Calculated properties

Task: estimate the DFT-HSE06 result for NaFe4In5Mo6O32 [P1, no. 1] (remark: with a line 85% as strong at 623 cm⁻¹).
Answer: ν of the strongest IR band at the HSE06 level 838 1/cm

Q: What does DFT-r2SCAN give for YMn4C4(110) [I4/m, no. 87]?
A: The workfunction is 1.82 eV.

Task: estimate the DFT-r2SCAN result for Ca2MgBe6Al3As9 [P63, no. 173].
Answer: average volume per atom 18.8 A^3/atom

Task: estimate the DFT-r2SCAN result for Sr2Ga3Si4 [C2/m, no. 12].
Answer: density 4.04 g/cc, energy relative to competing phases 82 meV/atom, E_coh 3.74 eV atom⁻¹ and density of states at the Fermi level 0.16 per eV per atom

Task: estimate the r2SCAN+rVV10 result for Fe3PS6 [Cm, no. 8].
Answer: heat of formation -0.37 eV atom⁻¹

Q: What does DFT-r2SCAN give for SrGa2Sn3 [Pnma, no. 62]?
A: The heat of formation is -0.36 eV atom⁻¹.

Task: estimate the DFT-r2SCAN result for LaNb3Ga2B6 [C2/m, no. 12] (NM calculation).
Answer: calculated VBM–CBM gap 0.00 eV

Task: estimate the DFT-r2SCAN result for Hf2Mn2Fe2Si5 [Ibam, no. 72].
Answer: bulk modulus B 140 GPa